Task: estimate the r²SCAN+SOC result for orthorhombic Ta2TiMoSi4 in #25 (uniaxial strain ε = -1% along [010]).
Answer: electronic DOS in a window of about ±0.2 eV centered on the Fermi energy 0.420 states/eV per atom, ΔE vs. the undeformed cell 0.934 meV per atom and σ (uniaxial, tension positive) -1.905 GPa

Q: What does r²SCAN give for tetragonal MnV4Co2Pd in #139 (at the lattice parameters of MnFe4Co2Pd) (remark: doubtful)?
A: The electronic DOS in a window of about ±0.2 eV centered on the Fermi energy is 0.890 states/eV per atom, the spin polarization P close to the Fermi level is 60.06 % and the highest spin magnetic moment among all atomic sites is 1.997 Bohr magnetons.

Task: estimate the vdW-DF3-opt2 result for hexagonal Pt2In in #194 (under 5 GPa).
Answer: electronic DOS in a window of about ±0.2 eV centered on the Fermi energy 0.286 states/eV per atom

Task: estimate the GGA-PBEsol result for rhombohedral PdCu in #166 (under 9 GPa).
Answer: electronic DOS in a window of about ±0.2 eV centered on the Fermi energy 0.450 states/eV per atom and average vF 6.640 10⁵ m/s

Q: What does GGA-PBEsol give for B4N2PAs in P3m1?
A: The electronic DOS in a window of about ±0.2 eV centered on the Fermi energy is 0.090 states/eV per atom.

Task: estimate the r²SCAN result for monoclinic Sb3AsSeS2 in #8 (remark: doubtful).
Answer: electronic DOS in a window of about ±0.2 eV centered on the Fermi energy 0.071 states/eV per atom

Q: What does TASK give for Sc4Te3Se in Cmmm (+1.2% uniaxial strain along [100])?
A: The electronic DOS in a window of about ±0.2 eV centered on the Fermi energy is 0.604 states/eV per atom.

Task: estimate the GGA-PBEsol result for tetragonal Sn4SSe2Te in #123 (at the lattice parameters of Ge4SSe2Te) (remark: doubtful).
Answer: electronic DOS in a window of about ±0.2 eV centered on the Fermi energy 0.151 states/eV per atom

Task: estimate the r²SCAN-L result for monoclinic NbZrSe2Te2 in #8.
Answer: electronic DOS in a window of about ±0.2 eV centered on the Fermi energy 0.563 states/eV per atom

Task: estimate the rMS-RPBEl result for tetragonal NbAu4 in #139.
Answer: electronic DOS in a window of about ±0.2 eV centered on the Fermi energy 0.476 states/eV per atom

Q: What does HISS give for monoclinic V2Au in #12 ((100) biaxial strain, ε = -0.5%)?
A: The electronic DOS in a window of about ±0.2 eV centered on the Fermi energy is 0.524 states/eV per atom, the ΔE vs. the undeformed cell is 0.702 meV per atom and the half-trace of the in-plane stress tensor (compression negative) is -1.414 GPa.

Q: What does OFR2 give for rutile-type WO2 ((100) biaxial strain, ε = -0.5%)?
A: The electronic DOS in a window of about ±0.2 eV centered on the Fermi energy is 0.290 states/eV per atom, the ΔE vs. the undeformed cell is 0.714 meV per atom and the half-trace of the in-plane stress tensor (compression negative) is -1.879 GPa.